Simulation summary

## Ga2AlAs3 (No. 119), -1.2% isotropic strain within the (001) plane
r2SCAN results
atomic volume: 22.5 A^3/atom

## CuSn6Sb2 (P-62m)
revTPSS results
remark: doubtful: it includes the strain energy of another functional's geometry
heat of formation: -0.02 eV/atom

## TiB12 (Fm-3m), on the lattice of HfB12
PBEsol results
mean density of states in a window of roughly ±0.4 eV centred on EF: 0.144 states/eV per atom
Hill-averaged shear modulus GH: 177.9 GPa
Young's modulus (Voigt–Reuss–Hill average): 420.6 GPa
c11: 371.2 GPa
c12: 144.8 GPa
c44: 241.0 GPa

## Ca8Pd5AuZn2 (No. 42), Fmm2 ordered phase, 33% dissimilar pairs
r2SCAN results
atomic volume: 24.3 A^3/atom

## PbSO3 (No. 11)
r2SCAN results
calculated minimum direct band gap: 3.782 eV

## TaW6Al (No. 123)
EAM (force field) results
lowest optical phonon frequency at Γ (imaginary shown as negative): 111.1 cm^-1

## SnBi2O6 (No. 162), at a pressure of 7.5 GPa
r2SCAN results
unit-cell edge length a: 5.609 Å
c: 4.355 Å
volumetric mass density: 8.854 g cm⁻³
mean nearest-neighbor separation: 2.110 Å
⟨d⟩ from the Sn site to its 6 NNs: 2.079 Å

## LaMnSi2 (No. 63)
SevenNet-0 (machine-learned potential) results
bulk elastic modulus: 99 GPa